DFT results

GeHfO₃ [R3m, no. 160] by DFT-r2SCAN -> hole effective mass m_h* harmonically averaged over directions 1.480 m_0, Voigt–Reuss–Hill shear modulus 50.57 GPa, Young's modulus E in the Hill approximation 134.7 GPa, c11 264.7 GPa, c12 149.4 GPa